Simulation summary

Crystal & Space group & Functional & Result \\
\hline
NiGa2Sb3 & P21/m & r2SCAN+rVV10 & density 6.82 g/cm3; formation energy ΔE$_{cp}$ relative to the most competing phases 73 meV per atom; cohesion energy 3.39 eV per atom; DOS at E$_F$ 0.23 per eV per atom \\
CuAl2Sn2P5 & C2 & r2SCAN+rVV10 & density 3.93 g/cm3; formation energy ΔE$_{cp}$ relative to the most competing phases 10 meV per atom; cohesion energy 3.98 eV per atom \\
monoclinic La$_3$MoO$_6$ & P2$_1$/m, no. 11 & r²SCAN & density 5.94 g/cm3; formation energy ΔE$_{cp}$ relative to the most competing phases 74 meV per atom; cohesion energy 6.67 eV per atom \\
WAl2As4 & Cm & r2SCAN+rVV10 & density 6.31 g/cm3; formation energy ΔE$_{cp}$ relative to the most competing phases 103 meV per atom; cohesion energy 4.30 eV per atom; DOS at E$_F$ 0.16 per eV per atom \\
tetragonal W$_9$Si$_5$ & I4/mcm, no. 140 & r²SCAN & density 14.73 g/cm3; cohesion energy 6.84 eV per atom; DOS at E$_F$ 0.677 per eV per atom \\
monoclinic Pt$_2$MoO$_7$ & C2, no. 5 & r²SCAN & density 9.04 g/cm3; formation energy ΔE$_{cp}$ relative to the most competing phases 80 meV per atom; cohesion energy 4.78 eV per atom \\
Ti3TaC4 & P4/mmm & r²SCAN & density 7.43 g/cm3; formation energy ΔE$_{cp}$ relative to the most competing phases 12 meV per atom; cohesion energy 7.51 eV per atom; DOS at E$_F$ 0.21 per eV per atom \\
orthorhombic NbMoMn$_3$P$_5$ & Pmma, no. 51 & r2SCAN+rVV10 & density 6.12 g/cm3; formation energy ΔE$_{cp}$ relative to the most competing phases 103 meV per atom; cohesion energy 4.71 eV per atom; DOS at E$_F$ 0.42 per eV per atom \\
tetragonal NiCu$_4$P$_2$ & I4/m, no. 87 & r2SCAN+rVV10 & density 6.80 g/cm3; formation energy ΔE$_{cp}$ relative to the most competing phases 130 meV per atom; cohesion energy 4.14 eV per atom; DOS at E$_F$ 0.44 per eV per atom \\
trigonal Sn$_3$Si$_3$Bi & P3, no. 143 & r²SCAN & density 5.26 g/cm3; formation energy ΔE$_{cp}$ relative to the most competing phases 70 meV per atom; cohesion energy 3.65 eV per atom; DOS at E$_F$ 0.01 per eV per atom \\
tetragonal PtCu$_2$P$_2$ & I4/mcm, no. 140 & r2SCAN+rVV10 & density 8.75 g/cm3; formation energy ΔE$_{cp}$ relative to the most competing phases 310 meV per atom; cohesion energy 4.46 eV per atom; DOS at E$_F$ 0.19 per eV per atom \\
YFeInGaN4 & P1 & r²SCAN & density 6.08 g/cm3; formation energy ΔE$_{cp}$ relative to the most competing phases 82 meV per atom; cohesion energy 4.78 eV per atom; DOS at E$_F$ 0.06 per eV per atom \\